Computed values

Crystal & System & Functional & Remark & Stable charge with the Fermi level at the VBM of 4H-SiC [e] & Stable charge with the Fermi level at the CBM of 4H-SiC [e] \\
\hline
vacant C site near the interface of Al2O3 on 4H-SiC(0001) & 4.0 Å deep in 4H-SiC from interface 1, Al2O3 on the (0001) Si face, 4-fold Si-coordinated site & HISS & one site in one model; shallow levels aren't counted & 2 & -2 \\
near-interfacial Si-site C in the SiO2/4H-SiC(1-100) system & layer: amorphous SiO2, distance from interface 1: 0.3 Å, bonded atoms: 1 C + 3 O & HISS & one site in one model; shallow levels aren't counted; includes a wider rearrangement of the stack; involves a charge that breaks a bond of the interface's own & 0.00 & -2 \\